First-principles data

1. fluorinated bixbyite In2O3(111), with 3.4 bridging F per nm², recoil ejection of F from the surface, kick along the outward normal to the F atom, which has 2 F-In bonds to the surface and is outermost, 1.78 nm² cell at 0 K: HSE06 on r²SCAN geometries (remark: not checked against measurements) single-point removal energy of neutral F with no geometry optimization 5.11 eV
2. bare Cu(111), Cl atom (in Cl2MoO; bonded to Mo, and to Cu of the surface; one of 2 alike) of the adsorbed product of the step MoO2Cl2 → MoOCl2* + O*, coverage 1.14 per nm²: PBEsol ΔSCF on r²SCAN+rVV10 geometries (remark: not checked against measurements; not fully relaxed in its magnetic state; the product may have lower forms) BE(Cl 2p3/2) + Φ(adsorbate-free surface) − BE(Cl 2p3/2, Cl bonded to Mo in MoO2Cl2 gas) -2.80 eV
3. crystalline ZnTe (F-43m) containing 6.25 As_Te impurities per hundred Te sites (1.1×10²¹ cm⁻³), periodic dopant array, charge state q = 0, cell fixed to the undoped r2SCAN+rVV10 lattice, no SOC: TASK on r²SCAN geometries (remark: not checked against measurements) E_V − E_F (undoped host with the same number of holes in jellium) 0.257 eV
4. amorphous mixed oxide of indium, gallium and zinc in the atomic proportions 3:1:2, O atom (bonded to 3 In and 1 Zn; 3.54 Å from the defect) at interstitial H (charge +1; as a hydroxyl; nearest metals In at 2.5 Å, Ga at 2.5 Å, In at 2.6 Å, In at 2.7 Å and Zn at 2.8 Å): DFT-r2SCAN (remark: such values missed their lab check; a learned potential made the glass) C_Q(¹⁷O) -2.58 MHz, asymmetry parameter η of the electric field gradient tensor 0.67